Simulation summary

formula	system	method	remark	reactant adsorption energy (negative if bound) [eV]	ΣE(isolated products) − ΣE(isolated reactants) [eV]	reaction energy from separated reactants to adsorbed products [eV]	desorption energy E$_{des}$ of the volatile product [eV]
H/Si(111) at a coverage of one H on every top-layer Si atom	etch step (*Si)GeF3 + HF(g) → *SiH + GeF4(g) (HF breaking the last Ge-Si back bond), computational cell spanning 1.15 nm² in the surface plane	HSE06-D3(BJ)//r²SCAN+rVV10 with a ωB97M-V cluster correction	not checked against measurements	-0.31	0.40	0.18	0.22